DFT results

compound  symmetry  system  method  result  experimental value
AgInSe₂  R3̄m, rhombohedral  -  GGA-PBE  C44 -8.53 GPa  -
Co₂P  Fm3̄m, cubic  at the lattice parameters of Ir₂P  GGA-PBE  mean magnitude of the group velocity on the Fermi surface 3.307 10⁵ m/s; maximum site-projected spin moment 0.000 μB  -
InPd  Pm3̄m, cubic  -  GGA-PBEsol  volume 17.1 Å^3/atom  -
zinc-blende BP  F4̄3m, cubic  at 2 GPa  HSE  calculated band-gap energy 2.05 eV  BP (adamantine, F-43m) at ambient pressure: band gap = 2.0 eV (300 K)